{"formula": "Si diffusion along the coincidence interface of Rh(111) with Al-terminated α-Al2O3(0001)", "case": "matched at 3:1 surface cells, rotated by 30°, Al2O3 strained by -2.2% and -2.2%", "xc": "DFT (PBEsol)", "remark": "the same calculation in r2SCAN missed its lab check; an idealized interface; the cell's two interfaces act on each other across the thin layer", "migration energy of the Si–vacancy pair on Rh sites along [-101] [eV]": 1.25, "migration energy of the Si–vacancy pair on Rh sites along [1-21] [eV]": 1.25, "E_m^[-101] (Si interstitial/interstitialcy) [eV]": 2.43, "E_m^[1-21] (Si interstitial/interstitialcy) [eV]": 2.43}